DFT results

Within LDA, BaAl2HfO6 (P4/mmm) is found to have an average electron effective mass of 0.52 m0.

MgZn4O5 (R3m) was studied in rSCAN, where its computed bandgap equals 1.4 eV. In experiments on Zn0.8Mg0.2O (alloy, wurtzite, P63mc), the optical gap is 3.75 eV (film, 300 K, nominal composition, Mg fraction 0.1725 by EDX, Tauc plot of absorption).

orthorhombic Ni2AuAg (Pmm2) (-1% uniaxial strain along [100]) was studied in MACE-MPA-0 (machine-learned potential), where its E_strain equals 0.624 meV per atom and its uniaxial tensile stress (negative in compression) equals -1.410 GPa.

Within PBE0, rhombohedral Li4AuCuSb2 (R3m) (+2% biaxial strain in the (0001) plane) is found to have a computed lowest direct bandgap of 1.037 eV.

Within PBE, Ag2PbO2 (C2/c) (-4.5% biaxial strain in the (001) plane) is found to have an E_strain of 10.98 meV per atom and a mean in-plane stress σ_∥ (positive = tensile) of -2.025 GPa.

An atomically thin sheet of Sn2SSe was studied in PBE (remark: doubtful: the k-points may have missed a band edge, or a crossing of bands), where its ionisation energy equals 4.6 eV.

Within r²SCAN, tetragonal Sn2GeC (P-4m2) (+2% biaxial strain in the (001) plane) is found to have an a of 4.012 Å, a c of 5.567 Å, a calculated density of 5.969 g/cm³, a mean nearest-neighbour distance of 2.384 Å, a d_min(C–first shell) of 2.320 Å and a maximum distance from C to its first-shell neighbors of 2.320 Å.

Within GW (G0W0 from LDA), tetragonal perovskite PbTiO3 (+2.4% biaxial strain in the (100) plane, other dimensions held) is found to have a computed lowest direct bandgap of 4.298 eV.